Calculated properties

[r2SCAN] ScIn2Cu3O6 (#12), (010)-oriented surface, 14.8 Å film: ionization potential = 4.28 eV